r²SCAN+rVV10 predicts that the reaction [C2H5O]* + MoO2Cl2 → Cl* + [C2H5O]MoO2Cl at a full inhibitor layer of ethanol (bound by EtOH + OH* → C2H5O* + H2O; 3.4 per nm²), less one molecule per cell, on amorphous SiO2 surface bearing 4.1 OH groups per nm² (surface cell area 1.45 nm²) (remark: not checked against measurements; one patch of a glass that a learned potential made; the slab has a lower form) has a ΔE_TS (vs. separated reactants) of 0.49 eV, an activation barrier from the adsorbed state of 1.21 eV, a reaction energy from the separated reactants to the adsorbed products of 0.02 eV and a ΔE_rxn (separated reactants → separated products) of 0.46 eV.
r²SCAN+rVV10 gives the reaction O-H* + HfCl4 → O-HfCl3* + HCl at a full inhibitor layer of aniline (bound by aniline + OH* → C6H6N* + H2O; 4.3 per nm²), less one molecule per cell, on amorphous InGaZnO4 surface bearing 6.9 OH groups per nm² (surface cell area 1.16 nm²) (remark: not checked against measurements; from a constrained structure, not a true saddle; one patch of a glass that a learned potential made; the slab has a lower form) a ΔE_TS (vs. separated reactants) of -0.28 eV, an activation barrier from the adsorbed state of 0.98 eV and a transition-state energy difference between the inhibited and uninhibited surfaces (inhibited − uninhibited, each at its best site) of 1.54 eV.
optB88-vdW//r²SCAN+rVV10 gives the reaction Ti(NMe2)4 → Ti(NMe2)3* + NMe2* (Ti(NMe2)4 = tetrakis(dimethylamido)titanium) at a full inhibitor layer of butanethiol (bound by BuSH → C4H9S* + ½ H2; 5.7 per nm²) on bare Ru(0001) (1.57 nm² cell) (remark: not checked against measurements; a surface atom is drawn up, over an unknown barrier; the top may be a constrained point on the way into the layer) a ΔE_TS (vs. separated reactants) of 6.54 eV and a transition-state energy difference between the inhibited and uninhibited surfaces (inhibited − uninhibited, each at its best site) of 8.82 eV.
r²SCAN+rVV10 gives the reaction Ru(tmm)(CO)3 → Ru(tmm)(CO)2* + CO (Ru(tmm)(CO)3 = tricarbonyl(trimethylenemethane)ruthenium) at a full inhibitor layer of acetic acid (bound by AcOH + OH* → C2H3O2* + H2O; 3.8 per nm²) on disordered RuO2 layer on Ru(0001), with 3.8 OH per nm² (a model of ruthenium's native oxide) (1.57 nm² cell) (remark: not checked against measurements; from a constrained structure, not a true saddle; one patch of a glass that a learned potential made; the true top may be higher) a ΔE_TS (vs. separated reactants) of 0.73 eV, an activation barrier from the adsorbed state of 1.60 eV and a transition-state energy difference between the inhibited and uninhibited surfaces (inhibited − uninhibited, each at its best site) of 0.41 eV.
rev-vdW-DF2//r²SCAN+rVV10 predicts that the reaction N-H* + HfCl4 → N-HfCl3* + HCl at a full inhibitor layer of HCOOH (bound by HCOOH + NH2* → CHO2* + NH3; 4.3 per nm²) on amorphous Si3N4 with 4.3 NH2 and 4.3 NH per nm² (1.16 nm² cell) (remark: not checked against measurements; its edge-sharing tetrahedra may be unusually reactive; one patch of a glass that a learned potential made; the slab has a lower form) has a ΔE_TS (vs. separated reactants) of 0.37 eV, an activation barrier from the adsorbed state of 1.73 eV, a transition-state energy difference between the inhibited and uninhibited surfaces (inhibited − uninhibited, each at its best site) of 1.44 eV and a ΔE_rxn (separated reactants → separated products) of 0.27 eV.
optB88-vdW//r²SCAN+rVV10 gives the reaction Ru(tmm)(CO)3 → Ru(tmm)(CO)2* + CO* (Ru(tmm)(CO)3 = tricarbonyl(trimethylenemethane)ruthenium) at a full inhibitor layer of hexafluoroacetylacetone (enol) (bound by Hhfac → C5HO2F6* + ½ H2; 2.7 per nm²), less one molecule per cell, on bare Cu(111) surface (surface cell area 1.48 nm²) (remark: not checked against measurements; the inhibitors move aside, over an unknown barrier) a ΔE_TS (vs. separated reactants) of -0.27 eV, an activation barrier from the adsorbed state of 0.44 eV, a transition-state energy difference between the inhibited and uninhibited surfaces (inhibited − uninhibited, each at its best site) of -0.23 eV and a reaction energy from the separated reactants to the adsorbed products of -1.03 eV.
optB88-vdW//r²SCAN+rVV10 gives the reaction MoO2Cl2 → MoO2Cl* + Cl* at a full inhibitor layer of butylphosphonic acid (bound by BuPO3H2 → PC4H10O3* + ½ H2; 5.9 per nm²) on bare Mo(110) (1.54 nm² cell) (remark: not checked against measurements; from a constrained structure, not a true saddle; its electronic state is in doubt; the inhibitors move aside, over an unknown barrier) a ΔE_TS (vs. separated reactants) of 5.15 eV.
r²SCAN+rVV10 predicts that the reaction O-H* + Hf(MeCp)2Me(OMe) → O-Hf(MeCp)2Me* + MeOH (Hf(MeCp)2Me(OMe) = methoxo(methyl)bis(methylcyclopentadienyl)hafnium) at a full inhibitor layer of butanethiol (bound by BuSH + OH* → C4H9S* + H2O; 3.3 per nm²) on amorphous HfO2 surface bearing 6.7 OH groups per nm² (surface cell area 1.19 nm²) (remark: not checked against measurements; a surface atom is drawn up, over an unknown barrier; an unconfirmed saddle; one patch of a glass that a learned potential made) has a ΔE_TS (vs. separated reactants) of 0.69 eV, an activation barrier from the adsorbed state of 1.74 eV and a transition-state energy difference between the inhibited and uninhibited surfaces (inhibited − uninhibited, each at its best site) of 1.40 eV.
rev-vdW-DF2//r²SCAN+rVV10 predicts that the reaction [C2H2N3]* + Ru(tmm)(CO)3 → [C2H2N3]Ru(tmm)(CO)2* + CO (Ru(tmm)(CO)3 = tricarbonyl(trimethylenemethane)ruthenium) at a full inhibitor layer of 1,2,4-triazole (bound by triazole → C2H2N3* + ½ H2; 5.6 per nm²) on TiN(100) (clean surface) (surface cell area 1.78 nm²) (remark: not checked against measurements; its electronic state is in doubt) has a ΔE_TS (vs. separated reactants) of 0.69 eV and an activation barrier from the adsorbed state of 1.24 eV.
rev-vdW-DF2//r²SCAN+rVV10 predicts that the reaction O-H* + MoCl5 → O-MoCl4* + HCl at a full inhibitor layer of bis(dimethylamino)dimethylsilane (bound by SiMe2(NMe2)2 + H* → SiC4H12N* + C2H7N; 3.1 per nm²), less one molecule per cell, on amorphous Ta2O5 surface bearing 4.7 OH groups per nm² (surface cell area 1.27 nm²) (remark: not checked against measurements; an unconfirmed saddle; one patch of a glass that a learned potential made; other bonds change too; the slab has a lower form) has a ΔE_TS (vs. separated reactants) of -0.41 eV and a transition-state energy difference between the inhibited and uninhibited surfaces (inhibited − uninhibited, each at its best site) of 1.53 eV.
r²SCAN on r²SCAN+rVV10 geometries gives the reaction Si-O + H2O → Si-OH + H-O of one molecule with one Si-O bond in amorphous SiOₓ with x = 1.75 (modelled as Si40O70) (lowest found in a search over such bonds) (remark: barely checked against measurements; the glass is a bond-switching model; probably about 0.2 eV too low, to judge by coupled cluster on molecules) a reaction barrier measured from the free molecule and the empty glass of 0.48 eV.
r²SCAN+rVV10 gives the reaction Si-C + NH3 → Si-NH2 + H-C of one molecule with one Si-C bond in amorphous SiOCN with 11 at.% H (Si40O40N18C10H14 model) (mean of representative bonds, n = 3) (remark: barely checked against measurements; the glass is a bond-switching model; probably about 0.2 eV too low, to judge by coupled cluster on molecules) a reaction barrier measured from the free molecule and the empty glass of 2.18 eV.
rev-vdW-DF2 on r²SCAN+rVV10 geometries predicts that the reaction Si-N + HBr → Si-Br + H-N of one molecule with one Si-N bond in amorphous Si2N2O (lowest found in a search over such bonds) (remark: barely checked against measurements; a learned potential made the glass; probably about 0.2 eV too low, to judge by coupled cluster on molecules; the molecule may have easier ways to react; the attacked bond doesn't fully break) has a reaction barrier measured from the free molecule and the empty glass of 0.68 eV.
r²SCAN+rVV10 predicts that the reaction O-[C5H13O2Si]* + Hf(NMe2)4 → O-Hf(NMe2)3* + [C5H13O2Si]NMe2 (Hf(NMe2)4 = tetrakis(dimethylamido)hafnium) at a full inhibitor layer of trimethoxy(propyl)silane (bound by Si(nPr)(OMe)3 + H* → SiC5H13O2* + CH4O; 2.0 per nm²) on amorphous TiO2 surface bearing 4.1 OH groups per nm² (surface cell area 1.46 nm²) (remark: not checked against measurements; from a constrained structure, not a true saddle; one patch of a glass that a learned potential made) has a ΔE_TS (vs. separated reactants) of -0.07 eV and an activation barrier from the adsorbed state of 0.82 eV.
PBE0-D3(BJ) on r²SCAN+rVV10 geometries gives the reaction Zr-O + H2O → Zr-OH + H-O of one molecule with one Zr-O bond in a-ZrSiO4 (one scissile bond of 2.07 Å selected for a low-lying transition state, with 5 O around the target Zr and 3 Zr around the leaving O, whose other bonds are at 99° and 155° to it) (remark: barely checked against measurements; a learned potential made the glass; other bonds change too; probably about 0.2 eV too low, to judge by coupled cluster on molecules; the search is unsure in glasses with a metal; the attacked bond doesn't fully break) a reaction barrier measured from the free molecule and the empty glass of -0.81 eV and a reaction barrier measured from the molecule's most stable state beside the bond of 0.46 eV.
r²SCAN+rVV10 predicts that the reaction Si-N + H2 → Si-H + H-N of one molecule with one Si-N bond in silicon-rich hydrogenated amorphous silicon nitride (SiN:H) with 13% H (modelled as Si52N56H16) (at one 1.79 Å bond picked for a low product, with the attacked Si bonded to 3 N and 1 Si, and the leaving N to 3 Si at angles of 111° and 128° to the bond) (remark: barely checked against measurements; the glass is a bond-switching model; probably about 0.2 eV too low, to judge by coupled cluster on molecules) has a reaction barrier measured from the free molecule and the empty glass of 1.85 eV and a reaction barrier measured from the molecule's most stable state beside the bond of 1.69 eV.